MoAs (P63/mmc, no. 194) by DFT (PBE) => density of states within about 0.2 eV of the Fermi energy 0.498 states/eV per atom, mean magnitude of the group velocity on the Fermi surface 5.339 10⁵ m/s
InGa2AsSb2 (P3m1, no. 156), strained +0.75% in shear between [0001] and [1-100] by DFT (PBEsol) => density of states within about 0.2 eV of the Fermi energy 0.075 states/eV per atom, strain-induced change in total energy 0.119 meV/atom, shear stress component 0.189 GPa